* CoSbS (cobalt antimony sulfide) in P213, -1.6% biaxial strain in the (001) plane: MACE-MPA-0+D3(BJ) (machine-learned potential) (remark: without LO-TO splitting) highest Γ-point phonon frequency 350 cm^-1
* NbMnCoAl in F-43m: WC (remark: without LO-TO splitting) highest Γ-point phonon frequency 339 cm^-1